AlN with dual cation substitution by Mg (4.17%) and Zr (4.17%) in the layered-hexagonal (h-BN-type) phase, layers held planar, zero pressure, one Al44Mg2Zr2N48 SQS by PBEsol (remark: not checked against measurements) -> unit-cell parameter a 3.332 Å, c 4.181 Å
rutile-phase TiO2 containing 1 Ba in place of Ti and 1 vacant O site per 12 formula units, lowest in energy of the configurations sampled, zero-stress P1 structure, undistorted rutile axes a ≤ b, monodomain at 0 K with strain held fixed by r2SCAN+rVV10 with PBEsol's Born charges and ε∞ (remark: this method missed its lab check; the rutile cell is probably only metastable; the rutile cell is partly reconstructed; the rutile cell can't hold a distortion that may lower it; the cell is polar, so this may be a frozen ferroelectric's response; undoped rutile TiO2 comes out much too soft) -> average static dielectric constant 74.0, static relative permittivity along the a axis 57.8, static dielectric tensor component εbb 63.5, static dielectric constant along c 101
methylated amorphous SiO2 (a model of SiOCH), with 2.8 Si-CH3 and 1.4 OH per nm², reaction Ru(tmm)(CO)3 → Ru(tmm)(CO)2* + CO (Ru(tmm)(CO)3 = tricarbonyl(trimethylenemethane)ruthenium) at a full inhibitor layer of butyltrihydroxysilane (bound by Si(nBu)(OH)3 → SiC4H11O3* + H*; 2.8 per nm²), less one molecule per cell,, 1.45 nm² cell, gas at 10 Pa by transition-state theory on rev-vdW-DF2//r2SCAN+rVV10 (remark: not checked against measurements; from a constrained structure, not a true saddle; one patch of a glass that a learned potential made; the slab may have a lower form; with estimated vibrations) -> base-10 logarithm of the unimolecular rate constant from the adsorbed state in s⁻¹ at 250 °C -7.0
isolated neutral K–W atom pair, lowest potential curve found, separated-atom asymptote set to zero by scalar-relativistic LDA (remark: not checked against measurements; lacks spin-orbit coupling, which matters here) -> interatomic potential at 1 Å 139.8 eV, interatomic potential at 1.1 Å 89.85 eV, interatomic potential at 1.2 Å 58.70 eV, interatomic potential at 1.3 Å 38.53 eV, interatomic potential at 1.4 Å 25.35 eV, interatomic potential at 1.5 Å 16.38 eV
second transition state in the aqueous cleavage of the B-O bond of B(OH)2-OSi(OH)3 (a cluster model of borosilicate glass) by NH2O⁻, 3 further explicit waters, etchant at 1 mol/L, associative path; at this point: B-O breaks by B3LYP-D4/C-PCM -> internuclear distance of the scissile B–O bond to the leaving group 2.150 Å, abs(ν_imag) 172 cm⁻¹
Mo [Im-3m], S trapped at a vacancy, S next to 13 Mo by r2SCAN -> smallest ħω of the three localized S modes in a rigid host lattice 18 meV, second-lowest of the three local vibrational mode energies of S (host atoms fixed) 19 meV, highest vibrational mode energy ħω of S (host atoms fixed) 19 meV
amorphous 1:1:4 indium-gallium-zinc oxide, O atom (bonded to 1 In and 3 Zn at 1.98 to 2.27 Å), quenched, defect-free, sample ID 4 by LAK on r2SCAN geometries (remark: such values missed their lab check; a learned potential made the glass; the sign means little, as η is near 1) -> nuclear quadrupole coupling constant C_Q of ¹⁷O 2.09 MHz
otherwise unpassivated Si(001)-(2×1), reaction SiCl2* → SiCl* + Cl* (decomposition of an adsorbed fragment; the group's Cl moves to a surface Si atom that is two bonds from its site) bridging the two atoms of one dimer (Si and Si), A = 2.36 nm² per surface cell by HSE06-D3(BJ)//r2SCAN+rVV10 (remark: r2SCAN+rVV10 missed its lab check on barriers; a state with two lone dangling bonds may have a lower, spin-polarized form) -> energy barrier 0.74 eV, reverse activation barrier Ea(rev) 0.73 eV
amorphous 1:4:1 indium-gallium-zinc oxide, In atom (neighbours O at 2.13, 2.14, 2.15 and 2.20 Å; nearest metal Ga at 3.12 Å; 1.36 Å from the defect) at an O vacancy (charge +1; the missing O was bonded to 1 In and 2 Ga; nearest metals In at 1.4 Å, Ga at 1.8 Å, Ga at 3.2 Å, Ga at 3.3 Å and Ga at 3.4 Å) by HSE06 on r2SCAN geometries (remark: a learned potential made the glass; this form is never the stable one in HSE06) -> s-projected atomic spin population (PAW sphere) 0.073 electrons, p-projected spin density integrated over the atomic PAW sphere 0.054 electrons, l = 2 spin population in the atom's PAW augmentation sphere 0.013 electrons
polar orthorhombic (Pca21) ZrO2 with La on 6.25% of the cation sites and Nb on 6.25% of the cation sites, film orientation (001), 0% biaxial strain, Zr28La2Nb2O64 simulation cell, one quasi-random structure by PBEsol (remark: not checked against measurements) -> computed bandgap (counting any defect levels) 3.1 eV
Si dangling bond (backed by three O) with P in place of the Si near the interface of SiO2 on Si(001), in the amorphous SiO2, 3.1 Å away from interface 1 by r2SCAN (remark: one site in one model; not checked against measurements) -> passivation reaction energy (negative if exothermic) exchanging atoms with black P and Si (Fermi level at mid-gap of Si) 0.86 eV
polar orthorhombic (Pca21) ZrO2 with Sr on 3.12% of the cation sites and compensating vacancies on 1.56% of the O sites, (001) film at -3% biaxial strain, one quasi-random Zr31SrO63 cell, lowest unconstrained path found for polarization reversal in 32 formula units by r2SCAN+rVV10 -> volume per cation site (TS) 32.89 Å^3, computed bandgap (at the transition state) 4.1 eV